Computed values

Formula & Space group & System & Theory & Result \\
\hline
SrHfIrAl & F$\bar{4}$3m, no. 216 & - & PET-MAD-S 1.6 (machine-learned potential) & minimum optical phonon frequency ω$_{min}$ at the Γ point (imaginary modes negative) 113.3 1/cm \\
Ag$_2$InSn & Amm2, no. 38 & - & DFT-PBEsol & minimum optical phonon frequency ω$_{min}$ at the Γ point (imaginary modes negative) 57.12 1/cm \\
ScPtNi$_2$ & P4/mmm, no. 123 & at 10 gigapascals & DFT-PBEsol & minimum optical phonon frequency ω$_{min}$ at the Γ point (imaginary modes negative) 173.1 1/cm \\
Pd$_2$PtAl & P4/mmm, no. 123 & - & DFT-PBEsol & minimum optical phonon frequency ω$_{min}$ at the Γ point (imaginary modes negative) 103.7 1/cm; phonon-limited in-plane resistivity ρ$_{ab}$ at 300 K 5.025 μΩ cm; e-ph resistivity at 300 K (I ∥ c) 8.769 μΩ cm; EPC constant λ 0.222; electron mean free path at 300 K 15.36 nm \\